DFT results

compound  theory  remark  electronic dielectric constant  static dielectric constant
amorphous As40Ge20Se40  r²SCAN+rVV10  a learned potential made the glass  9.39  12.5
Sn0.63In0.24Ga0.13O1.815 glass  r²SCAN+rVV10  a learned potential made the glass  4.25  14.4
Si0.62N0.32H0.06 glass (2.383 g/cc)  r²SCAN+rVV10  a learned potential made the glass  9.49  13.2
amorphous Al46Ba20Mg19Si15 oxynitride with 16% N  r²SCAN+rVV10  a learned potential made the glass  3.06  9.93
Ti0.89Si0.11O2 glass  r²SCAN+rVV10  a learned potential made the glass  5.04  24.8
As11Sb50Se39 glass  r²SCAN+rVV10  a learned potential made the glass  16.5  34.9
SiO2-Al2O3-TiO2-B2O3 glass (23.9 mol% TiO2, 19.5 mol% Al2O3 and 6.3 mol% B2O3, balance SiO2)  r²SCAN+rVV10  a learned potential made the glass  2.85  7.27
Si0.9Zr0.1OxNy glass (N/(N+O) = 0.2)  r²SCAN+rVV10  a learned potential made the glass  2.72  5.86
Si0.87Al0.13OxNy glass (N/(N+O) = 0.87)  r²SCAN+rVV10  a learned potential made the glass  3.95  8.71
Al2O3-SiO2-Y2O3 glass (32.1 mol% Al2O3 and 17.2 mol% Y2O3, balance SiO2)  r²SCAN+rVV10  a learned potential made the glass  2.85  9.01
Si0.67B0.33OxNy glass (N/(N+O) = 0.38)  r²SCAN+rVV10  a learned potential made the glass  2.81  5.13
Si0.7Ge0.3O2 glass  r²SCAN+rVV10  a learned potential made the glass; the cells have voids  2.30  4.40
Ta2O5-TiO2 glass (42.9 mol% Ta2O5, balance TiO2)  r²SCAN+rVV10  a learned potential made the glass  4.85  25.5
amorphous Ge30Nb26Ta24Hf20 oxide  r²SCAN+rVV10  a learned potential made the glass  3.94  15.9
In2O3-SiO2-WO3 glass (35.1 mol% In2O3 and 27 mol% WO3, balance SiO2)  r²SCAN+rVV10  a learned potential made the glass  3.53  11.1
Hf0.64Ti0.36O2 glass  r²SCAN+rVV10  a learned potential made the glass  4.73  22.2
Ga0.39In0.39Zn0.22O1.39 glass  r²SCAN+rVV10  a learned potential made the glass  4.09  14.0
amorphous Al51Si20Y15La14 oxide  r²SCAN+rVV10  a learned potential made the glass  3.05  11.2
Zr0.77Al0.23OxNy glass (N/(N+O) = 0.28)  r²SCAN+rVV10  a learned potential made the glass  5.18  23.0
ZrO2-La2O3-TiO2 glass (22 mol% TiO2 and 15.6 mol% La2O3, balance ZrO2)  r²SCAN+rVV10  a learned potential made the glass  4.62  25.2
Si0.8B0.2O1.9 glass  r²SCAN+rVV10  a learned potential made the glass; the cells have voids  2.16  3.77
Ta2O5-SiO2-TiO2 glass (35 mol% SiO2 and 19 mol% TiO2, balance Ta2O5)  r²SCAN+rVV10  a learned potential made the glass  3.81  14.1
SnO2-Ga2O3-WO3 glass (15.6 mol% Ga2O3 and 11.6 mol% WO3, balance SnO2)  r²SCAN+rVV10  a learned potential made the glass  4.10  13.7
Al0.86Ti0.14O1.57 glass  r²SCAN+rVV10  a learned potential made the glass  3.18  10.5
Zr0.61Hf0.39OxNy glass (N/(N+O) = 0.5)  r²SCAN+rVV10  a learned potential made the glass  6.35  27.1
Si0.82Na0.12Ca0.06O1.76 glass  r²SCAN+rVV10  a learned potential made the glass  2.24  4.89
Al2O3-P2O5-SiO2 glass (28 mol% P2O5 and 13.1 mol% SiO2, balance Al2O3)  r²SCAN+rVV10  a learned potential made the glass  2.55  6.31
Si0.57H0.43 glass (1.706 g/cc)  r²SCAN+rVV10  a learned potential made the glass  7.89  9.20
La2O3-Ta2O5 glass (50 mol% Ta2O5, balance La2O3)  r²SCAN+rVV10  a learned potential made the glass  4.23  21.8
Zn0.19Te0.81O1.81 glass  r²SCAN+rVV10  a learned potential made the glass  4.43  24.2
Ta2O5-TiO2-ZrO2-Y2O3 glass (35.1 mol% ZrO2, 20.1 mol% Ta2O5 and 9.7 mol% Y2O3, balance TiO2)  r²SCAN+rVV10  a learned potential made the glass  4.68  22.3
Si0.92Mg0.08O1.92 glass  r²SCAN+rVV10  a learned potential made the glass; the cells have voids  2.22  4.33